Formula & Space group & Functional & Remark & Energy of formation [eV per atom] \\
\hline
Ge₅Sn₃ & No. 25 & TPSS & doubtful: it includes the strain energy of another functional's geometry & 0.0 \\
PbHfSi3O9 & P-6c2 & MACE-MPA-0 (machine-learned potential) & - & -2.9 \\
Ba₄ScNbSe₈ & No. 12 & PET-MAD-S 1.6 (machine-learned potential) & - & -1.9 \\
AlInO₃ & No. 161 & DFT-LDA & - & -2.6 \\
HfZr₃S₈ & No. 115 & PW91 & - & -1.4 \\
SrMgF₄ & No. 31 & WC & doubtful: it includes the strain energy of another functional's geometry & -3.6 \\
Ga₁₀P₈SbAs & No. 6 & DFT-LDA & doubtful: it includes the strain energy of another functional's geometry & -0.3 \\
orthorhombic ZnGeN₂ & - & DFT (PBE) & - & -0.2 \\